Computed values

r²SCAN+rVV10 predicts that a short-circuited TiN(111)/Hf0.5Zr0.5O2(001)/TiN(111) capacitor with a polar Pca2_1 film and N-terminated electrodes (8 cation planes thick, ordered alloy, rock-salt TiN strained to fit the film, abrupt single-domain model, polarization counted from cubic fluorite, with 1 O removed for each outermost cation at its top interface, polarized away from the top interface) (remark: not checked against measurements; an electrode reconstructed in the reference capacitor) has a ΔΦ_Bn (top interface, vs. stoichiometric interface) of -0.49 eV.
RPBE on r²SCAN+rVV10 geometries gives a shorted parallel-plate capacitor made of (0001)-oriented WZ Al0.67Sc0.33N and (111)-oriented, titanium-terminated TiN electrodes (8 cation planes thick, ordered alloy with zigzag chains of the rarer cation, rock-salt TiN strained to fit the film, single domain, with Mg in place of all the outermost cations at its top interface, polarized away from the top interface) (remark: not checked against measurements; the electrode is strained by up to 5.6%) a ΔΦ_Bn (top interface, vs. stoichiometric interface) of 0.80 eV.
TASK on r²SCAN+rVV10 geometries predicts that a shorted capacitor of polar (Pca21) Hf0.5Zr0.5O2 (001) between Mo(110) electrodes (8 cation planes thick, ordered alloy, bcc Mo strained to fit the film, abrupt single-domain model, polarization counted from cubic fluorite, with Sr in place of all the outermost cations and 1 O removed for each outermost cation at its top interface, polarized toward the top interface) (remark: not checked against measurements; the film became distorted at an interface) has a ΔΦ_Bn (top interface, vs. stoichiometric interface) of 1.05 eV.
RPBE on r²SCAN+rVV10 geometries gives a shorted capacitor of wurtzite AlN (0001) between Ti-ended TiN(111) electrodes (8 cation planes thick, rock-salt TiN strained to fit the film, abrupt single-domain model, with 1 N added for each outermost cation at its top interface, polarized toward the top interface) (remark: not checked against measurements; sensitive to spin in the reference capacitor) a ΔΦ_Bn (top interface, vs. stoichiometric interface) of 0.57 eV.
PBEsol on r²SCAN+rVV10 geometries gives a short-circuited Rh(111)/Hf0.5Zr0.5O2(111)/Rh(111) capacitor with the film in the ferroelectric Pca2_1 phase (6 cation planes thick, ordered alloy, fcc Rh strained to fit the film, abrupt single-domain model, polarization counted from cubic fluorite, with 1 O removed for each outermost cation at its top interface, polarized away from the top interface) (remark: not checked against measurements) a ΔΦ_Bn (top interface, vs. stoichiometric interface) of -0.37 eV.
PBEsol on r²SCAN+rVV10 geometries gives the Pt(111)/wz-AlN(0001)/Pt(111) heterostructure under short-circuit conditions (8 cation planes thick, fcc Pt strained to fit the film, abrupt single-domain model, with 1/3 H added for each outermost cation at its top interface, polarized toward the top interface) (remark: not checked against measurements; an electrode reconstructed; an electrode reconstructed in the reference capacitor) a ΔΦ_Bn (top interface, vs. stoichiometric interface) of -0.09 eV.
LDA on r²SCAN+rVV10 geometries gives a zero-bias MIM junction of FE ZrO2(001) (Pca2_1) with Mo(110) on both sides (8 cation planes thick, bcc Mo strained to fit the film, abrupt single-domain model, polarization counted from cubic fluorite, with 1/2 O removed and 1/2 F added for each outermost cation at its top interface, polarized toward the top interface) (remark: not checked against measurements) a ΔΦ_Bn (top interface, vs. stoichiometric interface) of 0.21 eV.
PBEsol on r²SCAN+rVV10 geometries gives a shorted capacitor of polar (Pca21) Hf0.5Zr0.5O2 (111) between Ru(0001) electrodes (6 cation planes thick, ordered alloy, hcp Ru strained to fit the film, single domain, polarization counted from cubic fluorite, with Ga in place of all the outermost cations and 1/2 O removed for each outermost cation at its top interface, polarized toward the top interface) (remark: not checked against measurements; an interface reacted) a ΔΦ_Bn (top interface, vs. stoichiometric interface) of 0.63 eV.
LDA on r²SCAN+rVV10 geometries gives a shorted capacitor of polar (Pca21) Hf0.5Zr0.5O2 (001) between O-ended RuO2(100) electrodes (8 cation planes thick, ordered alloy, rutile RuO2 strained to fit the film, abrupt single-domain model, polarization counted from cubic fluorite, with 1/2 N added for each outermost cation at its top interface, polarized away from the top interface) (remark: not checked against measurements; sensitive to spin; sensitive to spin in the reference capacitor; the reference film became distorted at an interface) a ΔΦ_Bn (top interface, vs. stoichiometric interface) of -0.28 eV.
RPBE on r²SCAN+rVV10 geometries gives a RuAl(110)/Pca2_1-Hf0.5Zr0.5O2(001)/RuAl(110) heterostructure under short-circuit boundary conditions (8 cation planes thick, ordered alloy, CsCl-type RuAl strained to fit the film, abrupt single-domain model, polarization counted from cubic fluorite, with 1 O added for each outermost cation at its top interface, polarized away from the top interface) (remark: not checked against measurements; an electrode reconstructed) a ΔΦ_Bn (top interface, vs. stoichiometric interface) of 0.05 eV.
r²SCAN+rVV10 predicts that a shorted capacitor of polar (Pca21) HfO2 (001) between Mo(110) electrodes (8 cation planes thick, bcc Mo strained to fit the film, abrupt single-domain model, polarization counted from cubic fluorite, with 1/2 O removed and 1/2 N added for each outermost cation at its top interface, polarized toward the top interface) (remark: not checked against measurements) has a ΔΦ_Bn (top interface, vs. stoichiometric interface) of -0.85 eV.
TASK on r²SCAN+rVV10 geometries gives a shorted capacitor of polar (Pca21) Hf0.5Zr0.5O2 (001) between W(110) electrodes (8 cation planes thick, ordered alloy, bcc W strained to fit the film, abrupt single-domain model, polarization counted from cubic fluorite, with 1/2 O added for each outermost cation at its top interface, polarized toward the top interface) (remark: not checked against measurements) a ΔΦ_Bn (top interface, vs. stoichiometric interface) of -0.61 eV.
TASK on r²SCAN+rVV10 geometries predicts that a short-circuited TiN(111)/ZrO2(001)/TiN(111) capacitor with a polar Pca2_1 film and Ti-terminated electrodes (8 cation planes thick, rock-salt TiN strained to fit the film, abrupt single-domain model, polarization counted from cubic fluorite, with 1/2 O removed for each outermost cation at its top interface, polarized away from the top interface) (remark: not checked against measurements; a band edge is near the Fermi level in r2SCAN+rVV10, so carriers may spill into the film in the reference capacitor; electrons in the film probably pin an interface's barrier in the reference capacitor) has a ΔΦ_Bn (top interface, vs. stoichiometric interface) of 0.01 eV.
TASK on r²SCAN+rVV10 geometries predicts that tetragonal (P4mm) BaTiO3(001) sandwiched between short-circuited Pt(001) electrodes (17 cation planes thick, ending in TiO2, fcc Pt strained to fit the film, abrupt single-domain model, with Nb in place of all the outermost cations at its top interface, polarized toward the top interface) (remark: not checked against measurements; carriers spilled into the film in r2SCAN+rVV10, so barriers and fields reflect a pinned band edge, not the interface in the reference capacitor) has a ΔΦ_Bn (top interface, vs. stoichiometric interface) of 1.19 eV.
TASK on r²SCAN+rVV10 geometries predicts that a shorted capacitor of polar (Pca21) Hf0.5Zr0.5O2 (001) between Ta-ended TaN(111) electrodes (8 cation planes thick, ordered alloy, rock-salt TaN strained to fit the film, abrupt single-domain model, polarization counted from cubic fluorite, with 1/2 O removed and 1/2 F added for each outermost cation at its top interface, polarized toward the top interface) (remark: not checked against measurements; an electrode reconstructed; an electrode reconstructed in the reference capacitor) has a ΔΦ_Bn (top interface, vs. stoichiometric interface) of -0.28 eV.
r²SCAN+rVV10 gives a short-circuited Ir(111)/Hf0.5Zr0.5O2(111)/Ir(111) capacitor with the film in the ferroelectric Pca2_1 phase (6 cation planes thick, ordered alloy, fcc Ir strained to fit the film, abrupt single-domain model, polarization counted from cubic fluorite, with 1/2 O added for each outermost cation at its top interface, polarized away from the top interface) (remark: not checked against measurements) a ΔΦ_Bn (top interface, vs. stoichiometric interface) of 0.78 eV.
LDA on r²SCAN+rVV10 geometries predicts that a zero-bias MIM junction of FE ZrO2(111) (Pca2_1) with Ru(0001) on both sides (6 cation planes thick, hcp Ru strained to fit the film, abrupt single-domain model, polarization counted from cubic fluorite, with 1 O removed for each outermost cation at its top interface, polarized toward the top interface) (remark: not checked against measurements) has a ΔΦ_Bn (top interface, vs. stoichiometric interface) of -0.57 eV.